Computed values

Calculations on Ti12Si17As7 (space group Amm2, no. 38) with DFT (r2SCAN) yield a states at Fermi level of 0.22 per eV per atom. Calculations on Sr2BeSb2 (space group Ibam) with hybrid DFT (HSE06) yield a calculated least direct gap of 1.21 eV and a calculated band gap with spin-orbit coupling of 0.61 eV. With DFT (r2SCAN), we obtain for Th2Ir2O7 (space group Fd-3m) a shear modulus of 80 GPa and a Young's modulus of 215 GPa. With r²SCAN+rVV10, we obtain for SrCaS2 (space group R-3m, no. 166) a hole mass in the lightest direction of 0.91 mₑ, a hole mass in the heaviest direction of 0.92 mₑ, a distance from the holes' edge to the other spin's of 0.00 eV and a holes' distance to the next band at their edge of 0.02 eV. With DFT (r2SCAN), we obtain for Ca2AcPI4 (space group P3m1, no. 156) a net magnetic moment of 0.0 μB/atom. With the study of a defect (r²SCAN, against HSE06's band edges), we obtain for phosphorus at the sulfur position in Li2ZnSiSe2S2 (space group Pmn2_1, no. 31) a defect's formation energy in mid-gap, under the growth that favours it of 1.45 eV. With r²SCAN+rVV10, we obtain for Li3Ba3Sm2ScO9 (space group C2/c, no. 15) a volume of 14 Å³/atom. Calculations on Zr24RuW7N48 (space group Cm, no. 8) with DFT (r2SCAN) yield a formation energy of -1.4 eV/atom.